DFT results

We ran HSE06 on monoclinic KLiCd₃O₄ in Cm (same cell size and shape as KLiZn₃O₄) (remark: doubtful: the result may have an error that comes from the set-up or the analysis) and found that its first-shell ⟨d⟩ at the Cd site is 2.122 Å.
We ran PBEsol on Ta4MoRuC2N4 in Cm (+1.5% biaxial strain in the (001) plane) and found that its calculated band gap is 0.00 eV.